Calculated properties

Q: What does r²SCAN+rVV10+SOC give for SeS2 in C2 (ordered, space group C2, 33% unlike pairs) (remark: doubtful: it includes the strain energy of another functional's geometry)?
A: The energy difference ΔE with respect to the C2 arrangement having 67% dissimilar-atom pairs is -10.47 meV/atom.

Q: What does HSE06 give for SnGe2O6 in C2 (ordered, space group C2, 33% unlike pairs) (remark: doubtful: it includes the strain energy of another functional's geometry)?
A: The energy difference ΔE with respect to the C2 arrangement having 67% dissimilar-atom pairs is 10.63 meV/atom.

Task: estimate the PBE result for ordered Hf0.5Zr0.5SSe in P1 (ordered, space group P1, 67% unlike pairs) (remark: doubtful: it includes the strain energy of another functional's geometry).
Answer: energy difference ΔE with respect to the C2 arrangement having 67% dissimilar-atom pairs 0.192 meV/atom

Q: What does HSE06+D3(BJ) give for GeSiS2Se2 in P1 (P1 order with 58% unlike pairs) (remark: doubtful: it includes the strain energy of another functional's geometry)?
A: The energy difference ΔE with respect to the C2 arrangement having 67% dissimilar-atom pairs is 1.598 meV/atom.